| Crystal | Symmetry | Case | Method | Magnetic moment per atom [μB per atom] |
|---|---|---|---|---|
| hexagonal FeNi | P$\bar{6}$m2, No. 187 | (11$\bar{2}$0) slab, t$_{film}$ = 6.3 Å | vdW-DF-C09 | 1.76 |